Computed values

formula & space group & functional & remark & formation energy [eV/atom] \\
\hline
Mg$_2$Pd$_5$Ag$_4$Au & Cm, #8 & vdW-DF-C09 & doubtful: it includes the strain energy of another functional's geometry & -0.3 \\
Sr$_2$Au$_2$Bi & P4/mbm, #127 & optB88-vdW & doubtful: it includes the strain energy of another functional's geometry & -0.8 \\